* 3-atom Cu nanocluster on the CH3-capped Si(111) surface, one CH3 per top Si atom, putative global minimum, unreacted with the surface: DFT-PBEsol (remark: the same calculation in r2SCAN+rVV10 missed its lab check; an atom lies within the surface; may include a change of the surface itself; includes the cost of raising sunken adatoms to the surface) cluster binding energy per atom vs. separated adatoms on the surface (positive = bound) -0.95 eV, E_(N−1) + E_1 − E_N (adsorbed clusters and isolated adatom) -0.75 eV
* gas-phase dissociative electron attachment e⁻ + dmp → (CH3)2NCH2CHCH2 + H⁻, parent molecule: 3-dimethylaminopropyl radical: B2GP-PLYP-D3(BJ)//ωB97X-D3(BJ) (remark: not checked against measurements) reaction threshold energy from thermochemistry at 0 K 0.86 eV
* NiSi (Pnma), 0.2 at.% excess Si: PBEsol + transition-state theory with r2SCAN vibrations (remark: the same calculation in r2SCAN missed its lab check on diffusion in compounds; a lower path may exist) E_a of the formula-unit net-transport diffusivity (not tracer) at 300 °C, ∥ c 2.70 eV, log10[D_f.u. (cm² s⁻¹)] for net mass transport, not tracer diffusion, at 100 °C, ∥ c -37.7, log10[D_f.u. (cm² s⁻¹)] for net mass transport, not tracer diffusion, at 300 °C, ∥ c -25.1, log10[D_f.u. (cm² s⁻¹)] for net mass transport, not tracer diffusion, at 400 °C, ∥ c -21.5
* O interstitial in amorphous In-Ga-O (In:Ga = 3:1), site hosting a peroxo group at defect charge 0, one O neighboring Ga at 1.90 Å and In at 2.24 and 2.45 Å, its partner In at 2.18 and 2.28 Å, Fermi level at the bottom of the conduction band, with respect to 1/2 O2: DFT (r2SCAN) (remark: a learned potential made the glass; not checked against measurements, and a related check on crystals missed; a single hole may be bound too weakly; one site in one model) formation energy in charge state -1 0.67 eV
* unimolecular gas-phase decomposition of Cu(N2) to Cu + N2: PBE0-D3(BJ)//ωB97X-D3(BJ) (remark: not checked against measurements) BDE(0 K) 0.02 eV
* otherwise clean Si(001)-2×1, with one As atom just under the site, reaction Cl* + H* → HCl(g) (recombinative desorption) at the two atoms of one dimer (Si-Cl and Si-H), 2.36 nm² cell: rev-vdW-DF2//r2SCAN+rVV10 (remark: r2SCAN+rVV10 missed its lab check on barriers; a lower path may exist; no saddle was found) energy barrier 2.65 eV
* bare rutile TiO2(110), surface Ti atom (bonded to 5 O, and to N of the adsorbate; 1.0 Å below the adsorbate-free surface's top heavy atom) beside the adsorbed product of the step Hf(NMe2)4 → Hf(NMe2)3* + NMe2*, coverage 0.87 per nm²: PBEsol ΔSCF on r2SCAN+rVV10 geometries (remark: its lab check passed, but had no case like this; its calibration, in a metal, may not carry over; the product may have lower forms; less sure, as electrons probably drifted into a level that the hole pulls down; less sure for a transition metal in a compound) BE(Ti 2p3/2) relative to E_vac of the surface prior to adsorption (single-line experimental calibration) 463.00 eV
* overlayer of CH2CHCH2 on Si-terminated MnP-type RhSi(011) (axes b < a < c), surface cell area 1.58 nm²: RPBE//rev-vdW-DF2 (remark: not checked against measurements) ΔE_f per adsorbate at 0.6 nm^-2 vs. CH4(g) and H2(g), mean 3.05 eV, ΔE_f per adsorbate at 1.9 nm^-2 vs. CH4(g) and H2(g), mean 3.27 eV, ΔE_f per adsorbate at 2.5 nm^-2 vs. CH4(g) and H2(g), mean 3.30 eV, ΔE_f per adsorbate at 3.8 nm^-2 vs. CH4(g) and H2(g), mean 3.47 eV, ΔE_f per adsorbate at 4.4 nm^-2 vs. CH4(g) and H2(g), mean 3.45 eV, ΔE_f per adsorbate at 5.1 nm^-2 vs. CH4(g) and H2(g), mean 3.49 eV
* clean surface of amorphous Al2O3, reaction AlCl3(CO)2* + 3 H* (on O) → Al vacancy holding 3 H + AlCl3(CO)2(g) at a top Al atom (originally bonded to 3 O), 1.11 nm² surface cell: rev-vdW-DF2//r2SCAN+rVV10 (remark: not checked against measurements; a state may be metastable; one patch of a glass that a learned potential made) energy change on desorption of the etch product 2.07 eV
* aqueous-phase [WO2F(OH)(H2O)2], singlet state, distorted octahedral geometry: B3LYP-D4/C-PCM with no outer waters O-H bond distance (most positive H) 0.972 Å, zero-point energy 185.5 kJ mol⁻¹, co-ordination number of the tungsten centre 6
* gas-phase reaction CoCp(CO)(NCMe) → CoCp(CO) + MeCN, NCMe: acetonitrile: a collision-limit estimate on ωB97M-V//PBE0-D3(BJ) (remark: not checked against measurements; unsure, as CCSD(T) disagrees; a ground state's spin is unsure; at the collision or kT/h limit) log10 k_∞ (s⁻¹), upper bound, 200 °C 13.0, log10 k_∞ (s⁻¹), upper bound, 300 °C 13.1, log10 k_∞ (s⁻¹), upper bound, 400 °C 13.1
* amorphous Al2O3 on monolayer MoS2, O atom (bonded to 2 Al at 1.68 to 1.72 Å with an angle of 119°; 3.1 Å from the defect's centre; 2.1 Å into the amorphous Al2O3 from the interface) at an O dangling bond (backed by two Al) with added H (charge 0; 1.7 Å into the amorphous Al2O3 from the interface) in a stack: HSE06 ΔSCF on HSE06+D3(BJ) geometries (remark: atoms' shifts narrowly missed their lab check; one small model of the interface; includes a wider rearrangement of the stack) O 1s binding energy shift relative to the average inside the defect-free amorphous Al2O3 -0.77 eV
* amorphous In-Zn mixed oxide with a molar In-to-Zn ratio of 1:3, O atom (neighbours Zn at 1.91 Å (which has 5 O), Zn at 1.99 Å (4 O), Zn at 2.05 Å (4 O), In at 2.11 Å (5 O)), quenched, defect-free, sample ID 4, 1 eV broadening applied, energy calibrant: measured ZnO peak: r2SCAN with half a core hole (remark: not checked against measurements; a learned potential made the glass) peak absorption cross section at the oxygen K edge (1st peak out of 3) 0.75 Mb, σ_peak (O K-edge, 2nd of 3 peaks) 1.24 Mb, O K-edge absorption cross section at the 3rd of 3 peaks 0.78 Mb
* zinc-blende GaAs (F-43m), vacancy of As next to a vacancy of Ga, charge -1, spin 1/2, about Cs symmetry, nucleus: Ga with 3 As at 2.47 Å, with the most spin: DD-PBE0 on HSE06 geometries (remark: this charge is never the stable one; the isotropic part lacks core polarization) ⁶⁹Ga isotropic hyperfine coupling 956 MHz, axial hyperfine coupling constant b of ⁶⁹Ga (with A∥ = a + 2b) 69.0 MHz
* c-indium(III) oxide, Tc-for-In substitution (Tc_{In}), lowest-energy configuration for each charge state: DFT (r2SCAN) (remark: not checked against measurements) relaxation volume for q = +2, E_F at the VBM -3.3 Å^3, V_rel (q = +2, E_F = CBM) 7.5 Å^3
* slab model of the monoclinic ZrO2 (010) surface (P21/c, free-standing, 6 cation layers), each surface carrying 2 added H2O per 27 Å²: HSE06 on r2SCAN+rVV10 geometries (remark: not checked against measurements; sensitive to the arrangement of H; the k-mesh can miss a band edge) bulk-based electron affinity of the surface with the higher vacuum level 1.57 eV, EA (bulk band edge, lower-vacuum-level surface) 1.02 eV
* amorphous SiO2 with 4.1 OH per nm², reaction O-H* + Hf(NMe2)4 → O-Hf(NMe2)3* + HNMe2 (Hf(NMe2)4 = tetrakis(dimethylamido)hafnium) at a full inhibitor layer of butyl(dimethylamino)dimethylsilane (bound by SiMe2(nBu)(NMe2) + H* → SiC6H15* + C2H7N; 2.1 per nm²), less one molecule per cell,, 1.45 nm² cell: r2SCAN+rVV10 (remark: not checked against measurements; one patch of a glass that a learned potential made; the slab has a lower form) energy change of reaction from isolated reactants to adsorbed products -2.12 eV, E(separated products) − E(separated reactants) -1.60 eV
* self-trapped holes (a peroxide at charge +2) in amorphous In-Ga oxide (In:Ga = 1:5), on atoms within a few Å of an O site at the top of the valence band, originally bonded to Ga at 1.86 Å, In at 2.03 Å, In at 2.13 Å: hybrid DFT (HSE06) (remark: a learned potential made the glass; not checked against measurements, and a related check on crystals missed; a single hole may be bound too weakly; one site in one model) effective correlation energy U_eff -0.70 eV
* Gd-substituted AlN in the layered hexagonal phase, kept flat, with Gd at 25% cation-site occupancy, fully relaxed, single Al36Gd12N48 SQS: DFT (r2SCAN) (remark: not checked against measurements) energy difference from the wurtzite phase, E − E_wurtzite 281.0 meV per formula unit
* pristine RuAl(110), C atom (bonded to 2 O and C, and to Ru of the surface) of intact adsorbed acetic acid, surface concentration Γ = 1.00 nm⁻²: PBEsol ΔSCF on r2SCAN+rVV10 geometries (remark: its lab check passed, but had no case like this) binding energy E_b of the carbon 1s level with respect to the Fermi energy after calibration to one experimental line 286.97 eV
* thermal ALD of Ru on Ru(0001) from Ru(EtCp)2, then O2, then H2, doses: 10 Pa for 2 s then 100 Pa for 10 s then 100 Pa for 10 s, with 5 s purges: a mean-field microkinetic model on rev-vdW-DF2 (worse than guessing on published processes) (remark: this model missed its lab check; the model has no sink for the precursor's carbon, so any that stays limits growth; no sign that the precursor is stable; rests on which adsorbates are assumed to crowd each other; the precursor may go on decomposing, so the real window may end far lower; the film may be impure) high-temperature end of the ALD window for a scan from 50 to 400 °C 400 °C
* single Ru adatom on the Cu_0.75Ge_0.25 top layer of Cu(111): r2SCAN+rVV10 (remark: this method missed its lab check on metal adatoms; functionals disagree on its spin; the added element's arrangement is assumed) E_ads (vs. isolated atom, negative = bound) -3.421 eV
* gas-phase ion-pair formation e⁻ + ZrCp(NH2) → ZrCp⁺ + NH2⁻ + e⁻: r2SCAN-D4//ωB97X-D3(BJ) (remark: not checked against measurements) reaction threshold energy from thermochemistry at 0 K 9.18 eV
* amorphous InGaZnO4 of low density (5.24 g/cm³), In atom (bonded to 5 O; 2.75 Å from the defect) at interstitial H (charge +1; as a hydroxyl; nearest metals In at 2.6 Å, Zn at 2.6 Å, Ga at 2.7 Å, In at 2.8 Å and Zn at 2.8 Å): DFT (r2SCAN) (remark: such values missed their lab check, which had only other elements; a learned potential made the glass) C_Q (e²qQ/h) of ¹¹⁵In -204 MHz, EFG asymmetry parameter η 0.82